1. TlMnSbI6 (P312), neutral Li interstitial, 27-atom cell, from the pure elements: optB88-vdW (remark: doubtful: it includes the strain energy of another functional's geometry) formation energy -1.1 eV
2. Zr3TiS8, neutral S vacancy (next to 3 Zr) in a sheet, 36-atom cell, from the pure elements: r2SCAN meta-GGA (remark: doubtful: the run may have ended in a false, metastable or unconverged electronic or spin state) formation energy 3.2 eV
3. Ti4MnSe8 (#119), H_i^0, 26-atom host supercell, chemical potentials taken from the elemental phases: DFT (PBEsol) formation energy 0.2 eV
4. Ti3SnN (#63), V_Ti^0 (15-fold site), 30-atom host supercell, chemical potentials taken from the elemental phases: HSE06 hybrid DFT (remark: doubtful: it includes the strain energy of another functional's geometry) formation energy 2.5 eV
5. RhCoCu2Al6 (#156), Co_Al^0 (next to 6 Al, 4 Cu and 1 Rh), 30-atom host supercell, chemical potentials taken from the elemental phases: SevenNet-0 (machine-learned potential) formation energy 0.8 eV
6. Sc6N5 (#12), V_N^0 (site 2 of 3), supercell of 33 atoms, under scandium-rich conditions: r2SCAN meta-GGA formation energy 0.4 eV
7. MgIr2O6 (#136), V_Ir^0, 36-atom host supercell, chemical potentials taken from the elemental phases: MACE-MPA-0 (machine-learned potential) formation energy 4.7 eV
8. MgIrZn2O6 (#146), H_i^0, 40-atom host supercell, chemical potentials taken from the elemental phases: MS-PBEl (remark: doubtful: it includes the strain energy of another functional's geometry) formation energy -0.9 eV
9. SrGa4O7 (#31), Sr_i^0, 48-atom host supercell, chemical potentials taken from the elemental phases: DFT-LDA (remark: doubtful: it includes the strain energy of another functional's geometry) formation energy -1.5 eV
10. Ba2LaTaO6 (R-3), neutral O interstitial, 30-atom cell, from the pure elements: HSE06 hybrid DFT (remark: doubtful: it includes the strain energy of another functional's geometry) formation energy 0.8 eV
11. MgHg2Te3 (#156), V_Te^0 (site 1 of 6), 48-atom host supercell, chemical potentials taken from the elemental phases: HSE06 hybrid DFT (remark: doubtful: it includes the strain energy of another functional's geometry) formation energy 1.6 eV
12. BaCaZnS3 (Cmcm), neutral Ca interstitial, 36-atom cell, from the pure elements: HSE06 hybrid DFT (remark: doubtful: it includes the strain energy of another functional's geometry) formation energy 2.2 eV